When a 2D form of Ge2NBr is calculated with HSE06, the electron affinity (EA) is 4.0 eV.
When a 2D form of GeSe (germanium monoselenide) (+2% biaxial strain in its plane) is calculated with PBEsol, the electron affinity (EA) is 3.6 eV.
When a 2D form of SnPtS4 is calculated with HSE06@PBE, the electron affinity (EA) is 4.6 eV.
When a 2D form of BiSbSTe2 is calculated with PW91 (remark: doubtful), the electron affinity (EA) is 4.2 eV.
We ran PBEsol on a 2D form of ordered W0.5Mo0.5Te2 and found that its electron affinity (EA) is 3.7 eV.
When a 2D form of BiSbTe3 (-1.5% uniaxial strain in its plane, at right angles to a shortest lattice vector) is calculated with LDA, the electron affinity (EA) is 3.8 eV.
We ran PBEsol on a 2D form of ScSnSbS4 (remark: doubtful) and found that its electron affinity (EA) is 4.3 eV.
When a 2D form of ordered GeS1.5Se0.5 (on the lattice of Sn2S3Se) is calculated with HSEsol (remark: doubtful), the electron affinity (EA) is 5.8 eV.
When a sheet of ZrSSe (on the lattice of SnSSe) is calculated with r2SCAN, the electron affinity (EA) is 5.2 eV.
When a 2D form of BiSb3S6 is calculated with HSE06@PBE, the electron affinity (EA) is 4.9 eV.
We ran PBE0@PBE on a 2D form of InCl3 (indium(III) chloride) (on the lattice of InBr3) and found that its electron affinity (EA) is 3.9 eV.
When a 2D form of Zn2PBr (-0.75% uniaxial strain along a shortest lattice vector) is calculated with PBEsol+D3 (remark: doubtful), the electron affinity (EA) is 3.8 eV.